Within DFT (r2SCAN), a single copper impurity atom in V4SiC2 (space group No. 63) is found to have a heat of solution of Cu of 0.03 eV, a heat of solution of Cu at saturation of 0.03 eV, a change of volume by one atom of Cu of 0.3 Å³ and an excess of the heat at saturation over that from the element of 0.00 eV.